DFT results

Task: estimate the DFT-PBEsol result for the band of the antisymmetric C-H stretch of CH3 bonded to Si (4 modes per cell) at the reacting site after the step O-H* + O-SiMe2(NMe2)* → (O)2SiMe2* + HNMe2 (earlier: SiMe2(NMe2)2 binds at O-H and loses NMe2 as HNMe2) on amorphous SiO₂ with a surface OH density of 4.1 nm⁻² (1.5 nm² cell) (remark: not checked against measurements; one small patch, and a learned potential made the glass; the product may have lower forms).
Answer: per-cell infrared absorption intensity for light polarized normal to the surface 1.1 km/mol

Task: estimate the DFT-PBEsol result for the band of the antisymmetric Si-H stretch of SiH2 bonded to two Si (one mode per cell) at the reacting site after the step SiH2(g) → SiH2* (at the two atoms of one dimer (bare Si and bare Si)) on clean Si(001)-(2×1) surface (2.4 nm² cell) (remark: not checked against measurements; the product may have lower forms).
Answer: per-cell infrared absorption intensity for light polarized normal to the surface 0.0 km/mol

Q: What does r²SCAN+rVV10 give for the band of the symmetric N-H stretch of weakly hydrogen-bonded NH2 bonded to Si (3 modes per cell) at the reacting site before the step N-H* + HfCp(NMe2)3 → N-Hf(C5H5)(NMe2)2* + HNMe2 on NH₂/NH-terminated β-Si₃N₄(0001) (6.0 NH₂ nm⁻², 6.0 NH nm⁻²) (1.5 nm² cell) (remark: not checked against measurements)?
A: The per-cell infrared absorption intensity for light polarized normal to the surface is 0.0 km/mol.